Simulation summary

r²SCAN gives TiVGe2Si2 (P2) (2 + 2 superlattice) a mean atomic volume of 14.2 Å^3/atom.